[r2SCAN-L] SrSi4O9 [P-6c2], element: Si: sensitivity of the mean silicon-29 shielding constant to volume expansion = 0.29 ppm per %, largest silicon-29 shielding tensor span (σ_33 − σ_11) = 60 ppm